hexagonal Al₂SeS (P-6m2), chlorine replacing sulfur, on 1 of 18 sublattice sites by PBE+D3(BJ) -> unit cell dimension a 3.639 Å, c-axis lattice parameter 16.03 Å, average distance from the impurity site to the 3 nearest atoms 2.519 Å, lattice volume change on a per-atom basis -0.234 %
MnP-type nickel monosilicide, (001) surface, 5.6 Å thick film by DFT-PBE -> N(E) within ~0.2 eV of EF 0.638 states/eV per atom
beta-germanium nitride (P6₃/m) by HSE06@PBE -> calculated largest spacing between adjacent energy levels near the Fermi level 3.882 eV, calculated occupied-unoccupied gap 3.882 eV
monoclinic ReNbSi₄ (C2/m), (100) surface, 15.9 Å thick film by DFT-PBE -> work function Φ 5.08 eV
Ga2Al2P3As (Cm), (010) surface, 3.9 Å film by DFT-PBE -> ionization potential (IP) 5.80 eV
rhombohedral TaLaBa₂O₆ (R-3), tungsten replacing tantalum, on 1 of 4 sublattice sites by DFT-r2SCAN (remark: doubtful) -> total spin moment ms of the cell 0.500 μB, maximum spin magnetic moment on a single atom 0.170 μB
AuCrO2 (R-3m), (11-20) surface, 6.1 Å film by DFT-PBE -> mean nearest-neighbour (NN) spacing 1.963 Å, film thickness (nucleus to nucleus) 4.456 Å, shortest interatomic distance 1.890 Å
orthorhombic Al₇GaN₈ (Pmm2), neutral hydrogen at an interstitial site, 32-atom supercell, referenced to the pure elements by DFT-PBEsol -> E_form 2.88 eV
trigonal Al₂Ga₂N₃As (P3m1), iron replacing gallium (4-fold site), on 1 of 8 sublattice sites by MACE-MPA-0 (machine-learned potential) -> substitution energy E_sub 1.78 eV
tetragonal ScCd₂CuS₄ (I-42m) by PET-OMat-S+D3(BJ) (machine-learned potential) -> incompressibility 68 GPa
Sn2Ge4Se3Te3 (Cm), (010) surface, 6.3 Å film by DFT-PBE -> CBM depth below vacuum 4.14 eV
monoclinic Zn₃HgS₄ (Cm), (010) surface, 5.9 Å thick film by DFT-PBE -> ionization potential (IP) 6.07 eV